- BaCu2Sb2 [I4/mmm], neutral Ba monovacancy, Wyckoff position 4e at (0, 0, 0.33), Ba-rich limit: DFT (r2SCAN) formation energy before relaxation 3.88 eV, change in net magnetic moment 0.0 μB
- Chevrel-phase BaMo6S8(10-11) surface, terminated by a half layer of Ba over S: DFT (r2SCAN) azimuthally averaged tensile surface stress 0.4 N/m